DFT results

CuLaPdZn (R3m), -2.4% biaxial strain in the (11-20) plane by optB88-vdW (remark: doubtful) -> energy relative to the unstrained cell 8.591 meV/atom
AsIn4N3 (P3m1), -2.4% uniaxial strain along [0001] by PET-OMat-S (machine-learned potential) -> energy relative to the unstrained cell 3.994 meV/atom, uniaxial stress, positive in tension -2.838 GPa
CuPd2Sn (I4/mmm), -4.5% biaxial strain in the (010) plane, other dimensions held by MACE-MPA-0 (machine-learned potential) -> energy relative to the unstrained cell 71.76 meV/atom, mean in-plane stress, positive in tension -18.93 GPa
antiperovskite Sc3InN (Pm-3m), -1.2% uniaxial strain along [110] by PET-OMat-S (machine-learned potential) -> energy relative to the unstrained cell 1.637 meV/atom, uniaxial stress, positive in tension -2.483 GPa
FrI2K (R-3m), +3% biaxial strain in the (0001) plane by DFT (r2SCAN) -> energy relative to the unstrained cell 3.285 meV/atom, mean in-plane stress, positive in tension 0.325 GPa
pyrite-type GeN2 (Pa-3), +1.5% biaxial strain in the (001) plane, other dimensions held by DFT (r2SCAN) -> energy relative to the unstrained cell 7.785 meV/atom, mean in-plane stress, positive in tension 9.315 GPa
polar orthorhombic hafnium oxide (Pca21), -2% uniaxial strain along [010] by PET-MAD-S 1.6 (machine-learned potential) -> energy relative to the unstrained cell 4.720 meV/atom, uniaxial stress, positive in tension -6.686 GPa
MoS2Se6W3 (P3m1), +0.75% biaxial strain in the (0001) plane by optPBE-vdW -> energy relative to the unstrained cell 1.487 meV/atom, mean in-plane stress, positive in tension 1.593 GPa
Mo4W5 (I4/mmm), -3% biaxial strain in the (100) plane by EAM (force field) -> energy relative to the unstrained cell 48.05 meV/atom, mean in-plane stress, positive in tension -16.08 GPa
epsilon-indium monoselenide (P-6m2), +1.6% uniaxial strain along [0001] by rVV10 -> energy relative to the unstrained cell 0.757 meV/atom, uniaxial stress, positive in tension 0.447 GPa
Mg2GeO4 (Imma), +2% uniaxial strain along [001], other dimensions held by DFT-PBEsol -> energy relative to the unstrained cell 2.827 meV/atom, uniaxial stress, positive in tension 4.281 GPa
silica (C2221), +4.5% uniaxial strain along [001], other dimensions held by PET-MAD-S 1.6 (machine-learned potential) (remark: doubtful: the cell's symmetry or starting geometry may have kept it from a lower structure) -> energy relative to the unstrained cell 5.714 meV/atom, uniaxial stress, positive in tension 1.777 GPa